Computed values

| crystal | theory | intact-molecule binding energy E<sub>b</sub> [eV] | hydrogen transfer barrier [eV] | BE of the dissociated adsorbate [eV] | energy released on dissociation [eV] |
|---|---|---|---|---|---|
| AsH3 on a Ge–Ge dimer of Si(100) | CCSD(T) embedded in MP2 | 0.631 | 0.560 | 2.35 | 1.71 |